Simulation summary

formula & space group & method & remark & net magnetic moment μ [μB per atom] \\
\hline
HfV & Pm-3m & WC & not the ground state & 1.12 \\
AgCo & Cmmm & DFT-PBEsol & - & 0.83 \\